{"compound": "SiS2", "space_group": "Pa-3", "method": "RPA@r2SCAN", "energy relative to the I4/mcm phase [meV per atom]": 530.6}